| Compound | Space group | Method | Remark | Result |
|---|---|---|---|---|
| Li2PbCeSe4 | No. 10 | r2SCAN shifted to the HSE06 gap | - | refractive index at 589 nm in a direction 45° from the a axis 2.96; refractive index for 589 nm light polarised parallel to the b-axis 3.13; refractive index (589 nm, 24° from c) 3.33 |
| SrTaO3 | Imma | r²SCAN | - | distance between the nearest tantalum and oxygen atoms 2.02 angstrom; distance between the nearest strontium and oxygen atoms 2.69 angstrom |
| C11H11NO5Zn | P-1 | r2SCAN+rVV10 | - | hole DOS mass m_dh 12 m0; VB effective density of states at 300 K 1.1e+21 per cm³; energy spacing of the two uppermost valence bands 0.00 eV |
| ordered CaSe0.5S0.5 | No. 123 | r2SCAN shifted to the HSE06 gap | - | lowest photon energy with direct absorption coefficient α_dir ≥ 1 μm⁻¹ 4.04 eV; computed absorption edge offset above E_g 0.87 eV; lowest photon energy with direct absorption coefficient α_dir ≥ 10 μm⁻¹ 4.15 eV; linear absorption coefficient (direct transitions, 589 nm) 0.00 per μm; η_max of an ideal 0.5 μm thick solar cell (direct transitions only) 0.4 % |
| K2CoF6 | No. 225 | r2SCAN+U | - | formation energy -2.50 eV/atom |
| AcGeSbO6 | No. 163 | HSE | - | computed band gap 5.18 eV |
| Na3NdBi2S6 | No. 12 | r²SCAN | - | distance between the nearest bismuth and sulfur atoms 2.83 angstrom; distance between the nearest neodymium and sulfur atoms 2.85 angstrom; distance between the nearest sodium and sulfur atoms 2.90 angstrom |
| SeF | No. 1 | r2SCAN+rVV10 | - | cell volume per atom 20.3 Å^3/atom |
| Fe3GaSn2 | No. 191 | r²SCAN | - | plasma frequency ω_p 2.52 eV; Fermi velocity v_F (rms) 3.65 ×10⁵ m/s; ρ·λ 29.3 ×10⁻¹⁶ Ω m²; smallest principal plasma frequency 1.88 eV; maximum Drude plasma frequency 2.79 eV; ρλ along the most favorable axis 22.9 ×10⁻¹⁶ Ω m² |
| CsSb2 | No. 12 | HSE | - | computed minimum direct band gap 0.62 eV; computed E_g^SOC 0.32 eV; computed minimum direct band gap with spin-orbit coupling 0.56 eV |
| SrAg4 | No. 139 | r²SCAN | - | formation energy -0.13 eV/atom |
| BaRu4P12 | No. 204 | r²SCAN | - | D(E_F) 0.21 per eV per atom |
| Sc3RhPd2Sn3 | No. 189 | r²SCAN | - | wavelength of the reflectance dip 440 nm; reflectivity at the bottom of the spectral dip 45 % |
| Li2NpF8 | No. 139 | r2SCAN+U | - | volume magnetization μ_0M 0.087 T |
| Ag2MnO2(PO4) | No. 12 | r2SCAN+U | - | net magnetization 0.20 μ_B/atom |
| PtAuInTe3 | Cmcm | r2SCAN+rVV10 | - | (ρλ)_max (worst transport axis) 25.9 ×10⁻¹⁶ Ω m² |
| Tl3Pu3HfS8 | No. 166 | r2SCAN+rVV10 | - | number of 6s electrons per thallium atom in filled states 1.9; thallium 6s band centre (filled states only, valence band top at zero) -4.85 eV; number of 6p electrons per thallium atom in filled states 0.9; number of 6d electrons per plutonium atom in filled states 2.0; number of 5f electrons per plutonium atom in filled states 5.3; plutonium 5f band centre (filled states only, valence band top at zero) -0.66 eV |
| Ca2Pd4AlGe3 | No. 115 | r²SCAN | - | distance between the nearest palladium and germanium atoms 2.47 angstrom; distance between the nearest palladium and aluminum atoms 2.54 angstrom; distance between the nearest calcium and palladium atoms 3.22 angstrom |
| HfNiRhSn | No. 216 | r²SCAN | - | cell volume per atom 16.1 Å^3/atom |
| Cs2ZnH4 | No. 62 | r²SCAN | - | shear modulus of elasticity 9.2 GPa; Young's modulus of elasticity 22.9 GPa; Poisson's ratio 0.24; volumetric mass density 3.72 g/cc; hydrostatic bulk modulus 14.7 GPa; A_U 0.13 |
| Cs3BiO4 | No. 44 | r2SCAN with spin–orbit coupling | - | r²SCAN bandgap including SOC 2.61 eV |
| ScAs3S6 | No. 11 | r2SCAN+rVV10 | - | pressure coefficient of the band gap dE_g/dP -26.1 meV/GPa; computed band gap volume deformation potential 0.60 eV; computed volume deformation potential of the minimum direct band gap 0.59 eV; hydrostatic bulk modulus 23.0 GPa |
| Fe4P6ON12 | I-43m | r²SCAN | - | effective mass of electrons 11.00 m0 |
| LaScIr2Ga2 | No. 164 | r²SCAN | - | average partial charge on lanthanum by Bader partitioning 1.61 e; average partial charge on scandium by Bader partitioning 1.60 e; average partial charge on iridium by Bader partitioning -1.69 e; average partial charge on gallium by Bader partitioning 0.09 e |
| CaAgScSe3 | No. 63 | HSE | - | computed minimum direct band gap 1.92 eV; computed E_g^SOC 1.67 eV |
| Cr19S30 | No. 2 | r²SCAN | - | distance between the nearest chromium and sulfur atoms 2.31 angstrom |
| MgCu4Zn8 | No. 87 | r²SCAN | - | D(E_F) 0.23 per eV per atom |
| CaY2O4 | Fd-3m | r²SCAN | - | energy spacing of the two uppermost valence bands 0.00 eV |
| Y2CoRh | P4/mmm | r²SCAN | - | number of 4d electrons per yttrium atom in filled states 2.1; centre of gravity of the occupied Y 4d states with respect to the Fermi energy -2.00 eV; number of 3d electrons per cobalt atom in filled states 7.8; centre of gravity of the occupied Co 3d states with respect to the Fermi energy -1.71 eV; number of 4d electrons per rhodium atom in filled states 8.4; centre of gravity of the occupied Rh 4d states with respect to the Fermi energy -2.29 eV |
| Pd3PtB2 | Pm | r²SCAN | - | ε″ (interband, 0.5 eV) 16; ε″ (interband, 0.75 eV) 11; ε″ (interband, 1 eV) 9.9; ε″ (interband, 1.25 eV) 6.7; ε″ (interband, 1.5 eV) 8.5; ε″ (interband, 2 eV) 15 |
| ThH2I2 | No. 166 | r2SCAN+rVV10 | - | electric field gradient (EFG) V_zz at thorium nuclei 30.0 ×10²¹ V/m²; EFG asymmetry (Th) 0.00; unsigned quadrupole coupling constant (QCC) of Th 2258 MHz; highest Th NQR frequency 677 MHz; electric field gradient (EFG) V_zz at hydrogen nuclei -0.48 ×10²¹ V/m²; EFG asymmetry (H) 0.00 |
| Sr2CoB10 | No. 55 | r²SCAN | metallic, and in good metals electrons carry most of the heat | ratio of bulk to shear moduli (K/G) 1.11; longitudinal wave velocity 9.22 km/s; transverse elastic wave velocity v_t 5.90 km/s; mean acoustic wave velocity 6.48 km/s; Debye characteristic temperature 880 K; amorphous limit of the lattice thermal conductivity 2.4 W/m-K |